Computed values

We ran r2SCAN, from the optical spectrum on Ni2Ir (Cmcm) and found that its free-carrier plasma frequency ω$_p$ is 3.83 eV.
When GeSiO4 (Cmmm) (temperature: 300) is calculated with r²SCAN, the r2SCAN Boltzmann-transport lattice thermal conductivity κ$_l$ along the best-conducting direction at 300 K is 68.05 W m⁻¹ K⁻¹, the directionally averaged lattice thermal conductivity κ$_l$ at 300 K for a monoisotopic composition (Peierls–Boltzmann equation, r2SCAN) is 54.76 W m⁻¹ K⁻¹, the four-phonon (4ph) share of scattering among the phonons responsible for heat transport at 300 K from the Peierls–Boltzmann equation in r2SCAN is 2.3 %, the phonon mean free path at 50% cumulative lattice thermal conductivity at 300 K (BTE, r2SCAN) is 64.1 nm, the κ$_{lat}$ along the a axis at 300 K from the phonon Boltzmann equation in r2SCAN is 40.56 W m⁻¹ K⁻¹ and the κ$_{lat}$,b (300 K, BTE, r2SCAN) is 48.32 W m⁻¹ K⁻¹.
We ran HSE06 on Gd$_5$Ti$_2$TaO$_{14}$ (P1) and found that its theoretical E$_g$ is 4.8 eV.
When rutile tin dioxide (P4$_2$/mnm) (temperature: 300) is calculated with Boltzmann equation in the hybrid HSE06, the average κ$_L$ at 300 K (HSE06, BTE) is 46.92 W m⁻¹ K⁻¹, the smallest principal value of the HSE06 BTE lattice thermal conductivity tensor at 300 K is 39.73 W m⁻¹ K⁻¹, the lattice thermal conductivity anisotropy ratio κ$_{max}$/κ$_{min}$ at 300 K (BTE, HSE06) is 1.54, the HSE06 mean relative line width of the phonon modes at 300 K from the Peierls-Boltzmann equation is 0.69 % and the proportion of lattice thermal conductivity due to interband phonon tunnelling at 300 K (Boltzmann transport, HSE06) is 0.36 %. Experiment gives it a thermal conductivity of 0.311 W/(cm K) (ceramic, 315 K, 98 wt% SnO2, bulk density 6.5 g/cm3).
We ran r²SCAN on NaLi2Ba4AgB4S12 (P21) and found that its volume per atom is 24 Å^3/atom.
When Na$_3$NbO$_4$ (sodium orthoniobate) (C2/c) is calculated with r2SCAN+rVV10, the bulk modulus K is 83 GPa.
When Ba$_4$Bi$_2$Cd$_2$O$_{10}$(O$_2$) (Pm) is calculated with r2SCAN+rVV10, the theoretical direct gap E$_g$^dir is 0.53 eV.
We ran r²SCAN on ordered W$_{0.5}$Mo$_{0.5}$Se$_2$ (P$\bar{6}$m2) and found that its optical dielectric constant calculated with r2SCAN is 12.38.